| formula | symmetry | case | theory | shortest O-Ir interatomic distance [Å] | distance of the oxygen atom from its nominal lattice position [Å] |
|---|---|---|---|---|---|
| Ir | Fm-3m | Ti-O complex (substitutional Ti and off-center substitutional O on two Ir sites), separated by 4.29 Å, their lattice sites by 4.72 Å, 1 host atom adjacent to both, 3 Ir around O, 108-site supercell | DFT-r2SCAN | 2.00 | 1.12 |